Computed values

compound  system  method  remark  core-level Co 2p3/2 binding-energy shift (relative to the substrate's own line) [eV]
clean Co(0001) surface  surface Co atom (bonded to 9 Co, and to I of the adsorbate; 0.1 Å above the adsorbate-free surface's top heavy atom; one of 2 alike) beside intact adsorbed EtI, coverage 1.19 × 10¹⁴ cm⁻²  PBEsol ΔSCF on r²SCAN+rVV10 geometries  its lab check passed, but had no case like this; at best metastable, as a reacted form is lower; about the mean of a spin-split line  -0.19